Computed values

r²SCAN run on IrGe (P4/nmm) finished: density of states within about 0.2 eV of the Fermi level = 0.674 states/eV per atom, mean Fermi velocity = 4.802 10⁵ m/s, Drude plasma energy (mean over directions) = 5.839 eV, Drude plasma energy (in the basal plane) = 6.472 eV, Drude plasma energy (along c) = 4.302 eV, resistivity times mean free path, ρλ (mean over directions) = 8.301 10⁻¹⁶ Ω m²
PBEsol run on AuCu2In (I-4m2) finished: density of states within about 0.2 eV of the Fermi level = 0.308 states/eV per atom, mean Fermi velocity = 10.15 10⁵ m/s, elastic constant C11 = 143.1 GPa, elastic constant C12 = 149.8 GPa, elastic constant C13 = 119.1 GPa, elastic constant C33 = 178.4 GPa
optB86b-vdW run on TaW3Mo3Al (R3) finished: density of states within about 0.2 eV of the Fermi level = 0.777 states/eV per atom
vdW-DF-cx run on La2Ir2Ni (Immm) finished: density of states within about 0.2 eV of the Fermi level = 0.508 states/eV per atom
HSE06 run on VPd2Au (P4/mmm) finished: density of states within about 0.2 eV of the Fermi level = 0.696 states/eV per atom, mean Fermi velocity = 4.663 10⁵ m/s
WC run on CdTi2Mo (P4/mmm) finished: density of states within about 0.2 eV of the Fermi level = 0.915 states/eV per atom, mean Fermi velocity = 3.063 10⁵ m/s
TM run on ZrNbAs (I4/mmm), on the lattice of ZrNbSb finished: density of states within about 0.2 eV of the Fermi level = 0.581 states/eV per atom
PBEsol run on ZrZnCuIn (F-43m) finished: density of states within about 0.2 eV of the Fermi level = 0.363 states/eV per atom, mean Fermi velocity = 4.585 10⁵ m/s, shear modulus (Hill average) = 39.09 GPa, Young's modulus (Hill average) = 105.5 GPa, elastic constant C11 = 150.3 GPa, elastic constant C12 = 99.28 GPa
v2-sregTM run on AuSn2Sb (R-3m) finished: density of states within about 0.2 eV of the Fermi level = 0.418 states/eV per atom, mean Fermi velocity = 9.921 10⁵ m/s
PBEsol run on ZrAgGa2 (P4/mmm), at 4.5 GPa finished: density of states within about 0.2 eV of the Fermi level = 0.344 states/eV per atom, mean Fermi velocity = 6.394 10⁵ m/s
HSE06 run on V3W (P4/mmm) finished: density of states within about 0.2 eV of the Fermi level = 1.053 states/eV per atom, mean Fermi velocity = 5.140 10⁵ m/s
LDA run on V2Sn (I4/mmm), at 3 GPa finished: density of states within about 0.2 eV of the Fermi level = 0.700 states/eV per atom, mean Fermi velocity = 3.148 10⁵ m/s
HSE06 run on InGa3PBi3 (Amm2) finished: density of states within about 0.2 eV of the Fermi level = 0.114 states/eV per atom
LDA (VWN) run on Fe2Ga3 (P-3m1) finished: density of states within about 0.2 eV of the Fermi level = 0.654 states/eV per atom, spin polarisation near the Fermi level = -52.59 %, largest spin moment on one atom = 1.902 μB
PBEsol run on LiTeF6 (Fm-3m) finished: density of states within about 0.2 eV of the Fermi level = 0.441 states/eV per atom, shear modulus (Hill average) = 12.95 GPa, Young's modulus (Hill average) = 33.86 GPa, elastic constant C11 = 54.37 GPa, elastic constant C12 = 16.72 GPa, elastic constant C44 = 10.04 GPa
HSE06 run on PtAlSi (F-43m) finished: density of states within about 0.2 eV of the Fermi level = 0.282 states/eV per atom, mean Fermi velocity = 10.66 10⁵ m/s
PBEsol run on VNb2CN2 (I4/mmm), on the lattice of TiNb2CN2 finished: density of states within about 0.2 eV of the Fermi level = 0.614 states/eV per atom, Drude plasma energy (mean over directions) = 7.108 eV, Drude plasma energy (in the basal plane) = 8.254 eV, Drude plasma energy (along c) = 3.915 eV, resistivity times mean free path, ρλ (mean over directions) = 5.856 10⁻¹⁶ Ω m², resistivity times mean free path, ρλ (in the basal plane) = 4.598 10⁻¹⁶ Ω m²
PBEsol run on ScPdGe (P-62m), on the lattice of TiPdGe finished: density of states within about 0.2 eV of the Fermi level = 0.604 states/eV per atom
LDA run on La2YCd (P4/mmm) (remark: doubtful) finished: density of states within about 0.2 eV of the Fermi level = 1.464 states/eV per atom
PBEsol run on HfTi2Cu2NiAl3 (Amm2) finished: density of states within about 0.2 eV of the Fermi level = 0.530 states/eV per atom, shear modulus (Hill average) = 75.61 GPa, Young's modulus (Hill average) = 192.8 GPa, Poisson's ratio (Hill average) = 0.275, longitudinal speed of sound in a polycrystal = 5.995 km/s, transverse speed of sound in a polycrystal = 3.338 km/s
r2SCAN+D3(BJ)-ATM run on MgZrRu4 (F-43m), +3% biaxial strain in the (001) plane finished: density of states within about 0.2 eV of the Fermi level = 1.031 states/eV per atom, energy relative to the unstrained cell = 12.20 meV/atom, mean in-plane stress, positive in tension = 4.355 GPa
LDA run on Ag2Pd3Sn2 (R3m), on the lattice of Mg2Pd3Sn2 finished: density of states within about 0.2 eV of the Fermi level = 0.308 states/eV per atom
SG4 run on Ba2MgCu (R3m) finished: density of states within about 0.2 eV of the Fermi level = 0.862 states/eV per atom, mean Fermi velocity = 3.710 10⁵ m/s
PBEsol+U run on YTi2Mn3 (P4/mmm) finished: density of states within about 0.2 eV of the Fermi level = 0.951 states/eV per atom, spin polarisation near the Fermi level = -58.80 %, largest spin moment on one atom = 1.569 μB